First-principles data

GFN1-xTB (tight binding) run on tetragonal Pb5STe4 [No. 139], strained +2.25% in shear between [001] and [100] finished: strain energy = 0.596 meV atom⁻¹, shear stress = 0.292 GPa
DFT (PBEsol) run on tetragonal Ba2SrTi3O9 [No. 99], +3% biaxial strain parallel to (100), zero out-of-plane strain (remark: doubtful) finished: strain energy = 19.23 meV atom⁻¹